Simulation summary

tetragonal Al$_4$CuAg (P4/mcc) was studied in PET-MAD-S 1.6 (machine-learned potential), where its elastic tensor component C$_{44}$ equals 1.18 GPa and its Poisson's ratio ν$_H$ in the Hill approximation equals 0.439.